DFT results

| Compound | Space group | Method | Volume [Å³/atom] |
|---|---|---|---|
| Ca2CrNiO6 | P4/mmm | PET-OMat-S (machine-learned potential) | 11.1 |